DFT results

compound	symmetry	system	theory	calculated smallest direct gap [eV]
MgSnPSb	I212121	on the lattice of MgSnPAs	TPSS	0.651